DFT results

Al$_2$Ga$_3$InN$_6$ in Cm, #8 by PBE -> directionally averaged hole effective mass (harmonic mean) 0.601 m_0
ordered Cd$_2$BeS$_{1.5}$Se$_{1.5}$ in P3m1, #156 by PBEsol -> directionally averaged hole effective mass (harmonic mean) 0.392 m_0
CdBaF$_4$ in P4/mmm, #123 by PBE+SOC (remark: doubtful) -> directionally averaged hole effective mass (harmonic mean) 3.165 m_0
CdAgPO4 in Cmcm by PBE (remark: doubtful) -> directionally averaged hole effective mass (harmonic mean) 1.596 m_0
monoclinic NaOH in P2$_1$/m, #11, +1.5% equibiaxial strain in (010) by PW91 (remark: doubtful) -> directionally averaged hole effective mass (harmonic mean) 1.379 m_0
ordered Cd$_{0.8}$Hg$_{0.2}$Te in Imm2, #44, uniaxially strained by +1.5% along [100] by LDA -> directionally averaged hole effective mass (harmonic mean) 0.093 m_0, strain energy 0.921 meV atom⁻¹, stress along the uniaxial loading direction (positive for tension) 0.593 GPa
HfZrO4 in P21/m, -1% biaxial strain in the (001) plane by PBEsol (remark: doubtful) -> directionally averaged hole effective mass (harmonic mean) 1.874 m_0
Al2PAs in R3m, -2% biaxial strain in the (0001) plane by LDA -> directionally averaged hole effective mass (harmonic mean) 0.301 m_0
ordered Zr$_{0.5}$Ti$_{0.5}$O$_2$ in P4/mmm, #123 by PBE -> directionally averaged hole effective mass (harmonic mean) 0.606 m_0
TiMg$_2$GeO$_6$ in R3, #146, +3.6% biaxial (0001) strain at constant perpendicular cell length by RPBE (remark: doubtful) -> directionally averaged hole effective mass (harmonic mean) 1.246 m_0
Lu2ScAlO6 in I4/m by PBE (remark: doubtful) -> directionally averaged hole effective mass (harmonic mean) 1.320 m_0
CdCaS$_2$O$_8$ in Amm2, #38, uniaxial strain ∥ [100]: +2.4%, transverse dimensions constant by LDA (remark: doubtful) -> directionally averaged hole effective mass (harmonic mean) 3.323 m_0
In$_3$ScO$_6$ in R3, #146 by LAK (remark: doubtful) -> directionally averaged hole effective mass (harmonic mean) 2.048 m_0
SiSe$_2$ in I$\bar{4}$2d, #122, lattice parameters set to GeSe$_2$ values by r2SCAN -> directionally averaged hole effective mass (harmonic mean) 1.227 m_0
Ge$_3$Hf$_3$N$_8$ in P$\bar{6}$, #174 by LDA -> directionally averaged hole effective mass (harmonic mean) 1.236 m_0
SnZnO$_2$ in P4mm, #99, under an applied pressure of 4 GPa by r2SCAN+rVV10 -> directionally averaged hole effective mass (harmonic mean) 0.506 m_0
Ga$_4$ScYN$_6$ in Cm, #8, -2.4% equibiaxial strain in (001) by PBE -> directionally averaged hole effective mass (harmonic mean) 1.380 m_0, strain energy 13.88 meV atom⁻¹, average in-plane stress (tensile positive) -6.920 GPa
NbYO$_4$ in P2$_1$/c, #14, uniaxially strained by -2.4% along [001] by revPBE (remark: doubtful: the differences between the cells may be largely numerical noise or rounding) -> directionally averaged hole effective mass (harmonic mean) 5.491 m_0
PbSrO$_3$ in I4/mcm, #140 by r2SCAN -> directionally averaged hole effective mass (harmonic mean) 0.596 m_0
GaHgSe$_2$ in I$\bar{4}$2m, #121 by PBE (remark: doubtful: the gap is so narrow that the bands may be inverted) -> directionally averaged hole effective mass (harmonic mean) 0.439 m_0
Ta$_2$AgLaO$_7$ in I$\bar{4}$m2, #119, uniaxially strained by -3% along [110] by PBE (remark: doubtful) -> directionally averaged hole effective mass (harmonic mean) 5.189 m_0
Sc2InY2N5 in R-3m by PBE -> directionally averaged hole effective mass (harmonic mean) 0.419 m_0
ordered CuIn$_{0.5}$Al$_{0.5}$O$_2$ in C2/m, #12 by LDA (remark: doubtful) -> directionally averaged hole effective mass (harmonic mean) 2.901 m_0
Sc2O2S in I4/mmm, on the lattice of Sc2O2Se by PBE -> directionally averaged hole effective mass (harmonic mean) 0.663 m_0